Computed values

## NaSrVF6 (P212121)
r2SCAN+U results
mass density: 3.53 g cm⁻³
energy relative to the most stable decomposition products: 9 meV per atom

## Au3Ta6VO19 (P63/m)
r2SCAN+rVV10 results
mass density: 9.93 g cm⁻³
cohesive energy of the solid: 6.67 eV/atom

## TbZnPO (P4/nmm)
DFT-r2SCAN results
mass density: 6.86 g cm⁻³
energy relative to the most stable decomposition products: 32 meV per atom

## VTe2 (C2/m)
r2SCAN+rVV10 results
mass density: 6.55 g cm⁻³
energy relative to the most stable decomposition products: 99 meV per atom
cohesive energy of the solid: 3.76 eV/atom
Fermi-level density of states: 0.47 per eV per atom

## K3SmSb2O6 (P-3m1)
r2SCANh results
mass density: 4.39 g cm⁻³
energy relative to the most stable decomposition products: -47 meV per atom

## Y6CdIn5 (Immm)
DFT-r2SCAN results
mass density: 6.40 g cm⁻³
energy relative to the most stable decomposition products: 11 meV per atom
cohesive energy of the solid: 3.73 eV/atom
Fermi-level density of states: 0.49 per eV per atom

## Sc3Co4P4 (Immm)
DFT-r2SCAN results
mass density: 5.71 g cm⁻³
energy relative to the most stable decomposition products: 34 meV per atom
cohesive energy of the solid: 5.11 eV/atom
Fermi-level density of states: 0.37 per eV per atom

## SnSiO3 (P2/c)
r2SCAN+rVV10 results
mass density: 4.46 g cm⁻³
energy relative to the most stable decomposition products: 39 meV per atom
cohesive energy of the solid: 5.75 eV/atom

## Zn4SeS3 (I-42m)
DFT-r2SCAN results
mass density: 4.46 g cm⁻³
energy relative to the most stable decomposition products: 6 meV per atom
cohesive energy of the solid: 3.10 eV/atom

## AgMgInSe3 (Cm)
DFT-r2SCAN results
mass density: 4.87 g cm⁻³
energy relative to the most stable decomposition products: 19 meV per atom
cohesive energy of the solid: 3.26 eV/atom

## BaCuP (P63/mmc)
DFT-r2SCAN results
mass density: 5.50 g cm⁻³
energy relative to the most stable decomposition products: -60 meV per atom
cohesive energy of the solid: 3.99 eV/atom
Fermi-level density of states: 0.11 per eV per atom

## Ta6C3N (R3)
vdW-DF-cx results
mass density: 15.03 g cm⁻³
energy relative to the most stable decomposition products: 52 meV per atom
Fermi-level density of states: 0.51 per eV per atom